Ga$_{2}$In$_{3}$P$_{4}$As in #160
functional: DFT-LDA
directionally averaged hole effective mass (harmonic mean): 0.122 m_0

MgGeN$_{2}$ in #156, -1% isotropic strain within the (0001) plane
functional: PBE+D3(BJ)
mean atomic volume: 11.9 A^3/atom